First-principles data

- HfO₈Ti₂Zr (space group P2, #3), neutral oxygen vacancy defect (site 1 of 4), supercell size: 24 atoms, reference: pure elements: MACE-MPA-0+D3(BJ) (machine-learned potential) formation enthalpy 5.65 eV
- S₂Se₅Sn₇ (space group C2/m, #12), (100) surface plane, slab thickness = 8.4 Å: PBEsol workfunction 4.62 eV
- cadmium chloride (space group R3̄m, #166), sheet, 2-layer-thick film: revPBE+D3(BJ) VBM depth below vacuum 7.92 eV
- CdO₄Sn₃ (space group Amm2, #38): SevenNet-0 (machine-learned potential) (remark: doubtful: it includes the strain energy of another functional's geometry) enthalpy of formation -1.21 eV atom⁻¹
- iridium oxide, neutral oxygen vacancy defect in a sheet, 36-site supercell: r2SCAN (remark: doubtful) workfunction 6.71 eV
- BaCuO₃Sr (space group Pmmn, #59), (100) surface plane, slab thickness = 7.4 Å: vdW-DF2 (remark: doubtful) magnetic moment 0.00 Bohr magnetons per atom
- B₄HfTi (space group P6/mmm, #191), niobium replacing titanium, 1/4 substitution: LAK DOS within ~0.4 eV of EF 0.155 states/eV per atom
- Bi2Te3, sheet: HSE06 CBM depth below vacuum 4.29 eV
- AlAsGa₅Sb₅ (space group Cm, #8): PBEsol (remark: doubtful: it includes the strain energy of another functional's geometry) enthalpy of formation -0.12 eV atom⁻¹
- GaN₂Sc (space group P3m1, #156), neutral scandium vacancy defect, supercell size: 36 atoms, reference: pure elements: SevenNet-0 (machine-learned potential) formation enthalpy 8.64 eV
- PtSSe₃Sn (space group C2/m, #12), sheet, 2-layer-thick film: HSE06@PBE VBM depth below vacuum 5.98 eV
- CoNiSi4 (space group P4/nmm), (100) surface, 3.8 Å film: LDA (remark: doubtful: it includes the strain energy of another functional's geometry) surface formation energy 1.86 J/m²